Computed values

r2SCAN gives Ni-substituted Ru site at the metastable RuAl(110)–O-terminal α-quartz SiO2(0001) coincidence-lattice interface (most stable site, one solute atom per 1.26 nm², matched at 10:6 surface cells, rotated by 0°, SiO2 strained by 1.1% and -1%) (remark: an idealized interface, with no sites tried inside the SiO2; the partner has distorted; the clean interface may be only metastable; the host has moments that may be an artifact; the interface was relaxed in a higher electronic state) a shortest Ni-O distance from the solute of 2.06 Å, a shortest Ni-Al distance from the solute of 2.49 Å, a shortest Ni-Ru distance from the solute of 2.51 Å, a shortest Ni-Si distance from the solute of 2.71 Å, a Bader charge on the Ni solute atom of 0.19 e and a Hirshfeld magnetic moment of the nickel solute of 1.07 μB.